Calculated properties

According to r²SCAN+rVV10, the band of the umbrella of CH3 bonded to C (mixed with the wag of CH2 bonded to C and N; 4 modes per cell) at the reacting site after the step Hf(NEtMe)4 → Hf(NEtMe)3* + NEtMe* on bare α-quartz SiO2(0001), closed by siloxane bridges (in-plane cell area of 1.4 nm²) (remark: not checked against measurements; the product may have lower forms) has a surface-normal component of the infrared intensity per cell of 22 km/mol.
According to HSE06 (partly with r²SCAN force constants) + T-matrix and Boltzmann transport, a Si-for-Ga substitution (SiGa) in ZnInGaO4 [R3m, rhombohedral] (ordered cell, q = +1, no phonon-electron scattering, n_def = 1e20 cm⁻³, isotropic average) (remark: the same calculation in r2SCAN missed its lab check on dopants that give free carriers; the defect's scattering is probably a little low; the real, disordered material conducts heat much less well) has a LTC at room temperature with the defect modelled solely by changes in interatomic force constants of 24.3 W/(m K).